DFT results

DFT (LDA) run on Hf₂SnSe₆ (P3̄m1), As-for-Se substitution (As_Se) (site 1 of 3), 1 in 24 finished: calculated gap between filled and empty levels = 0.000 eV
rev-vdW-DF2 run on (001)-oriented LiAlSi surface (P4/nmm), 6.6 Å film (remark: doubtful: it includes the strain energy of another functional's geometry) finished: surface energy = 0.54 J/m2